According to transition-state theory on HSE06-D3(BJ)//r²SCAN+rVV10, the reaction [C5H7O2]* + MoCl5 → Cl* + [C5H7O2]MoCl4* at a full inhibitor layer of acetylacetone (enol) (bound by Hacac + OH* → C5H7O2* + H2O; 3.6 per nm²), less one molecule per cell, on amorphous Al2O3 with 7.2 OH/nm² (1.11 nm² periodic slab, gas held at 10 Pa) (remark: not checked against measurements; an unconfirmed saddle; its electronic state is in doubt; one patch of a glass that a learned potential made; the product can fall back, so it assumes a further step that takes 1 s; the slab has a lower form; with estimated vibrations) has a log10 of the net rate per site in s⁻¹, ignoring competing reactions (250 °C) of -15.9, a log10 of the net rate per site in s⁻¹, ignoring competing reactions (400 °C) of -15.8 and a log10 of the net rate per site in s⁻¹, ignoring competing reactions (550 °C) of -15.7.

According to transition-state theory on ωB97M-V//r²SCAN+rVV10, the reaction O-H* + Hf(NMe2)4 → O-Hf(NMe2)3* + HNMe2 (Hf(NMe2)4 = tetrakis(dimethylamido)hafnium) at a full inhibitor layer of trimethoxy(propyl)silane (bound by Si(nPr)(OMe)3 + H* → SiC5H13O2* + CH4O; 2.3 per nm²), less one molecule per cell, on hydroxylated monoclinic ZrO2(-111) with 4.5 bridging OH nm⁻² (1.33 nm² periodic slab, gas held at 10 Pa) (remark: not checked against measurements; with estimated vibrations) has a log10 of the net rate per site in s⁻¹, ignoring competing reactions (150 °C) of 4.1, a log10 of the net rate per site in s⁻¹, ignoring competing reactions (250 °C) of 4.1 and a log10 of the net rate per site in s⁻¹, ignoring competing reactions (350 °C) of 4.0.